rhombohedral Ir3La2Mn(10-11) surface [R-3m], terminated by a half-occupied layer of Ir over La; r2SCAN; work function 2.9 eV
triclinic Ni(N2H5)2(SO4)2 (nickel hydrazinium sulfate) [P-1], (100) surface plane, terminated by O (out of SO2) over H, SO (out of SO2) and O; r²SCAN+U+rVV10; γ_surf 0.7 J m-2